Computed values

Compound & Symmetry & System & Functional & Remark & Result \\
\hline
Ruddlesden-Popper Sr4Ti3O10 with 2 La for Sr and 2 Al for Ti in 2 formula units & - & lowest arrangement found, stress-free, space group P1 & DFT-PBEsol & not checked against measurements & calculated energy band gap 2.0 eV \\
adsorbate-free Ru(0001) & - & band of the Mo-O stretch of O bonded to Mo and Ru (one mode per cell) at the reacting site after the step MoOCl4 → MoOCl3* + Cl*, cell area 1.0 nm² & r2SCAN+rVV10 & not checked against measurements; the product may have lower forms & surface-normal component of the infrared intensity per cell 5.9 km/mol \\
α-cristobalite SiO$_2$(101) surface with a single-silanol density of 4.9 nm⁻² & - & reaction O-SiMe3* + WF6 → O-WF5* + SiMe3F (inhibitor's displacement; following O-H* + SiMe3(NMe2) → O-SiMe3* + HNMe2; the grafted Si is bonded to one O of the surface), 1.63 nm² surface cell & transition-state theory on RPBE//r2SCAN+rVV10 & not checked against measurements; a higher saddle may lie on the way & log10 of the number of barrier crossings per second per free site from the gas at 1 Torr, 100 °C -49.1; log10 of the number of barrier crossings per second per free site from the gas at 1 Torr, 200 °C -38.9; log10 of the number of barrier crossings per second per free site from the gas at 1 Torr, 300 °C -32.3; log10 of the number of barrier crossings per second per free site from the gas at 1 Torr, 400 °C -27.6 \\
gaseous WCl5(SMe2) & - & name: pentachloro(dimethyl sulfide)tungsten & B2GP-PLYP-D3(BJ)//ωB97X-D3(BJ) & not checked against measurements & vertical ionisation energy (VIE) 7.85 eV; ionization energy (adiabatic) 7.73 eV; vertical electron affinity 2.82 eV; EA_ad 3.08 eV; vertical photodetachment energy of the anion 3.28 eV \\
H$_2$* dissociation to 2 H* on SiCl/Mo(321) at a coverage of 5.4 SiCl/nm² & - & surface cell area 1.11 nm² & rev-vdW-DF2 & this method missed its lab check on clean surfaces' barriers; an adsorbed state may be short-lived; it may split as it lands; the layer is metastable & activation energy from the adsorbed reactant 0.16 eV \\
hydroxylated α-Al$_2$O$_3$(0001) (15.3 bridging OH/nm²) & - & Cl atom (in Cl2Ti; bonded to Ti; one of 2 alike) of the adsorbed product of the step O-H* + O-TiCl3* → (O)2TiCl2* + HCl (earlier: TiCl4 binds at O-H and loses Cl as HCl), surface concentration Γ = 0.73 nm⁻² & PBEsol ΔSCF on r2SCAN+rVV10 geometries & its lab check passed, but had no case like this; the product may have lower forms & Cl 2p3/2 XPS binding energy referred to the vacuum level of the surface before adsorption and calibrated to a single measured peak 202.35 eV \\
amorphous In2O3 & - & O atom (bonded to 3 In at 2.06 to 2.23 Å), defect-free, quenched sample 4 & r2SCAN with semicore states & such values missed their lab check; a learned potential made the glass & ¹⁷O quadrupole coupling C_Q (eQV_zz/h) 5.56 MHz \\
rhombohedral IGZO & R3m & V_O, charge-neutral defect on the oxygen site surrounded by 1 Zn and 3 In in an ordered structural model & r2SCAN + T-matrix & not checked against measurements; the real, disordered material conducts heat much less well; a lower structure may have been missed; this charge state may not be the stable one & frequency of resonant phonon scattering 1.6 THz \\
TiO$_2$:Zr (rutile, 1 Zr_Ti in 8 f.u.) & - & pseudomorphic (110) film on IrO$_2$, P1 symmetry & r2SCAN+rVV10 & not checked against measurements; for one orientation of the dopants & oxygen character of the valence-band-edge states 1; fractional contribution of titanium to the conduction band edge 0.94; fractional contribution of oxygen to the conduction band edge 0.06 \\
TiN(100) (clean surface) & - & reaction RuO4 → RuO3* + O* at a full inhibitor layer of benzotriazole (bound by benzotriazole → C6H4N3* + ½ H2; 5.0 per nm²), surface cell area 1.78 nm², p = 10 Pa & transition-state theory on optB88-vdW//r2SCAN+rVV10 & not checked against measurements; from a constrained structure, not a true saddle; the adsorbed precursor is ionized, so this holds only at about one per cell; the top may be a constrained point on the way into the layer; with estimated vibrations & log10 of the first-order rate constant for reaction of the adsorbed species, in s⁻¹, at 250 °C -19.2 \\
RuAl & Pm-3m & dissolved W, rich limits set by the pure elements or spontaneous vacancies, ignoring other compounds & optB86b-vdW on r2SCAN geometries & the same calculation in r2SCAN missed its lab check; this route is in doubt & equilibrium activation energy Q for diffusion via Ru vacancies in the Ru-rich limit, measured from its lowest-energy site 5.92 eV; equilibrium activation energy for diffusion by the Al vacancy mechanism, relative to its most stable site (Ru-rich limit) 6.81 eV; equilibrium activation energy for diffusion by the Ru vacancy mechanism, relative to its most stable site (Al-rich limit) 2.35 eV; equilibrium activation energy Q for diffusion via Al vacancies in the Al-rich limit, measured from its lowest-energy site 8.27 eV \\
tetragonal-phase ZrO$_2$ with space group P42/nmc & - & at its own relaxed lattice constants & DFT (r2SCAN) & not checked against measurements & ⟨ε$_∞$⟩ 5.08 \\
antipolar orthorhombic (Pbca) ZrO2 with Sr on 3.12% of the cation sites and compensating vacancies on 1.56% of the O sites & - & clamped to the polar phase's (111) plane at -1% biaxial strain, in its own lowest orientation, one quasi-random Zr31SrO63 cell & DFT-PBEsol & not checked against measurements & relative energy (polar Pca2_1 film = 0) -14.2 meV per formula unit \\
cubic platinum dialuminide & Fm$\bar{3}$m & CaF2 prototype, tensile axis ∥ [110], all other σ$_{ij}$ = 0 & DFT (r2SCAN) & - & ρv² of the slowest elastic wave at 12.5% elongation 5.4 GPa; ρv² of the slowest elastic wave at 17.5% elongation 3.5 GPa \\
B on N's site beside a vacancy of N in free-standing monolayer h-BN & - & - & hybrid DFT (HSE06) & such sites, shapes and spins missed their lab check & net spin polarization N_↑ − N_↓ in the +1 charge state 0.0 μB; net spin polarization N_↑ − N_↓ in the 0 charge state 1 μB; net spin polarization N_↑ − N_↓ in the -1 charge state 0.0 μB \\
LiCu2Ge & Fm-3m & - & r2SCAN + Boltzmann transport with electron-phonon scattering & this method missed its lab check & phonon-limited electrical resistivity at 295 K 7.07 micro-ohm cm; electron mean free path λ at 295 K, from the ρλ product and the phonon-limited resistivity 13.2 nm \\
non-polar orthorhombic (Pbcn) HfO2 with In on 12.5% of the cation sites and Ta on 12.5% of the cation sites & - & stress-free, one quasi-random Hf24In4Ta4O64 cell & DFT-PBEsol & not checked against measurements & relative energy (polar Pca2_1 phase = 0) 21.2 meV per formula unit \\
a-SiBCN containing 8 at.% H (Si$_{28}$B$_{24}$N$_{54}$C$_8$H$_{10}$ cell) & - & reaction Si-C + H2 → Si-H + H-C of one molecule with one Si-C bond, for one representative 1.96 Å Si–C bond, attacked Si coordinated by 3 N and 1 C, leaving C by 1 B and 3 Si, at 80°, 108° and 134° to the breaking bond & PBE0-D3(BJ) on r2SCAN+rVV10 geometries & barely checked against measurements; the glass is a bond-switching model; other bonds change too; this glass's gap and easiest reactions may be those of defects; probably about 0.2 eV too low, to judge by coupled cluster on molecules & transition-state energy relative to the gas-phase molecule and pristine glass 2.55 eV; activation energy relative to the molecule's lowest-energy state next to the bond 0.15 eV \\
Ge:Bi (Fd-3m, 3.12 at.% substitutional, N_Bi = 1.4×10²¹ cm⁻³) & - & neutral dopants arranged periodically, fixed undoped r2SCAN cell, without spin-orbit interaction, E$_c$ evaluated at L & HSE06 on r2SCAN geometries & not checked against measurements & Fermi level position above the conduction band edge of the undoped host in the rigid-band approximation (RBA) at the same electron count 0.520 eV; electronic density of states at E$_F$ from the undoped band structure, rigidly filled with the same number of conduction electrons 7.2e+21 per eV per cm³ \\
TS of the addition channel leading to Mo(BCl$_2$O)ClF$_4$ in the gas-phase reaction of MoOF$_4$ with BCl$_3$ & - & 2-step reaction in the singlet state, step 1 & ωB97X-D3(BJ) & - & r(B–Cl) of the scissile bond 1.83 Å; Mayer bond order of the reaction's scissile B–Cl bond 0.99; r_Mo–Cl (bond formed during the reaction) 2.75 Å; MBO(Mo–Cl) for the bond formed during the reaction 0.44; r_B–O (bond formed during the reaction) 2.00 Å; MBO(B–O) for the bond formed during the reaction 0.30 \\
HfSi & Pnma & 0.2 at.% excess Hf & RPBE + dilute-defect thermodynamics & the same calculation in r2SCAN missed its lab check on diffusion in compounds; a lower path may exist & effective diffusion activation energy along [100] at 300 °C, Hf vacancy mechanism, sum of formation and migration energies 7.74 eV; E$_a$ = E$_f$ + E$_m$ for diffusion along [100] mediated by Si antisite-vacancy pairs at 300 °C, effective value 14.23 eV; total effective activation energy along a for diffusion by vacancy pairs (divacancies) at 300 °C, formation plus migration 5.51 eV; apparent activation energy of a-axis diffusion by the Hf interstitial mechanism at 300 °C, including defect formation and migration 7.36 eV \\
junction of two C49-phase ZrSi$_2$(001) electrodes separated by a layer of O with an areal density of 2.4 atoms nm⁻² & - & written bottom/top, parallel close-packed rows & DFT (r2SCAN) & an idealized interface & mean Bader charge of the interlayer's O atoms -1.64 e; smallest distance between an oxygen atom and any silicon atom 1.63 Å; smallest distance between an oxygen atom and any zirconium atom 2.10 Å \\
gaseous TaO2(OH) & - & name: hydroxodioxotantalum & ωB97M-V//ωB97X-D3(BJ) & - & O 2p character of the orbital vacated on vertical ionization 98 %; rms radius of the hole orbital for vertical ionization 1.6 Å \\
monoclinic HfO2 & P21/c & interstitial C, net spin 1 μB at charge -1 and 0 μB at charge -2, in a metastable form at charge -1 & DFT (r2SCAN) & one charge is never the lowest (negative U); such barriers missed their lab check, and real ones can be far lower & ΔE$_b$ for electron capture, q = -1 (classical, from potential energy curves along the configuration coordinate) 0.18 eV; Marcus barrier for conduction-band electron capture by the -1 charge state 0.17 eV \\
single Ru-for-Co substitution 3.8 Å under the mixed Co–Si termination of CoSi$_2$(110) & - & - & RPBE on rescaled rev-vdW-DF2 geometries & the same calculation in rev-vdW-DF2 missed its lab check on pure metals & reaction energy for substituting Ru for Co, consuming solid Ru and forming ferromagnetic solid Co 0.71 eV \\
decomposition of adsorbed Al(N(CH$_3$)$_2$)2F to adsorbed Al(N(CH$_3$)$_2$)2 and adsorbed F on γ-TiAl(110) with Al termination & - & - & rev-vdW-DF2 & - & d$_{TS}$(Al-F), breaking bond 3.23 Å; imaginary frequency of the transition state (magnitude, rigid slab) 112 1/cm; net QTAIM charge on the adsorbate in the transition state -1.71 e; ΔE$_{ZPE}$‡ for the forward reaction -0.03 eV \\
gaseous AsO(OH) & - & name: hydroxooxoarsenic & ωB97X-D3(BJ) & - & As partial atomic charge (Hirshfeld) 0.51 e; Hirshfeld charge on the terminal O atom bonded to the central As -0.39 e; Hirshfeld charge on the hydroxyl group -0.11 e \\
reaction PH(CF$_3$)(g) → PH(g) + CF$_3$(g) & - & - & B2GP-PLYP-D3(BJ)//ωB97X-D3(BJ) & not checked against measurements & bond strength (BDE, 0 K) 2.75 eV \\
CH2CCHC(CH2)O adsorbed on Si-terminated PtSi(011) (axes b < a < c) & - & - & rev-vdW-DF2 & - & shortest C–Si bond length between adsorbate and surface 1.90 Å; shortest O–Si bond length between adsorbate and surface 1.72 Å; longest C-C bond length in the adsorbate 1.49 Å; carbon–oxygen bond length in the adsorbate 1.37 Å \\
gaseous GaCl2(OH) & - & - & PBE0-D3(BJ) & - & shortest centre–ligand Ga–Cl bond length 2.100 Å; longest Ga–Cl coordination distance at the Ga center 2.114 Å; d(Ga-O), centre to ligand 1.756 Å; intrinsic atomic orbital charge on the central Ga 1.00 e; q$_{Bader}$(Ga), central atom 1.71 e \\
Ta(NMe2)5 adsorbed on bare Rh(111) & - & non-dissociative adsorption, θ = 1.01 nm⁻² & vdW-DF2 & at best metastable, as a reacted form is lower in r2SCAN+rVV10 & shortest bond from adsorbate Ta to surface Rh 2.85 Å \\
β-trisilicon tetranitride & - & substitutional S impurity at the N site, on N bonded to 3 Si at 1.73 Å on average, magnetization 1 μB per cell at charge 0 and 0 μB per cell at charge -1 & DFT (r2SCAN) & one charge is never the lowest (negative U) & generalized coordinate change ΔQ, charge states 0/-1 2.16 amu^½ Å; peak atomic displacement for the 0/-1 charge-state pair 0.37 Å \\